First-principles data

Within HSE, MnWF₆ (R3̄, #148) is found to have an E_form of -2.7 eV/atom. Within TM, Cu₂ZnGeSe₂Te₂ (Fmm2, #42) (remark: doubtful: it includes the strain energy of another functional's geometry) is found to have an E_form of -0.2 eV/atom. CuInBr4 (I-4) was studied in GGA-PBEsol, where its E_form equals -0.8 eV/atom. Within PBEsol+D3(BJ), InGa₅As₆ (P3m1, #156) (remark: doubtful: it includes the strain energy of another functional's geometry) is found to have an E_form of -0.3 eV/atom. Within SCAN+rVV10, Cd₃Zr (P4/mmm, #123) is found to have an E_form of -0.1 eV/atom. Within r²SCAN, CdHg₃Sn₄Se₄ (P3m1, #156) is found to have an E_form of -0.2 eV/atom. Within GGA-PBEsol, BeAg₂SnS₄ (I4̄2m, #121) is found to have an E_form of -0.4 eV/atom. Within MACE-MPA-0 (machine-learned potential), Zr2PdAl3 (R-3m) is found to have an E_form of -0.7 eV/atom. In2Al2N3As (Pm) was studied in DFT-LDA (remark: doubtful: it includes the strain energy of another functional's geometry), where its E_form equals -0.4 eV/atom. Within DFT-LDA, TaPd2 (Immm) (remark: doubtful: it includes the strain energy of another functional's geometry) is found to have an E_form of -0.5 eV/atom. In₃GaP₂As₂ (Amm2, #38) was studied in PET-MAD-S 1.6 (machine-learned potential), where its E_form equals -0.4 eV/atom. Nb₂AuC (P6₃/mmc, #194) was studied in TM, where its E_form equals -0.5 eV/atom. TiNbMo (Imma, #74) was studied in r²SCAN, where its E_form equals 0.1 eV/atom. TaVSn₂ (Imm2, #44) was studied in GGA-PBEsol, where its E_form equals 0.0 eV/atom. Within rev-vdW-DF2, LaLu3Co4Si4 (I4mm) (remark: doubtful: it includes the strain energy of another functional's geometry) is found to have an E_form of -0.7 eV/atom. In₃PAsSb (Cm, #8) was studied in SOGGA, where its E_form equals -0.1 eV/atom.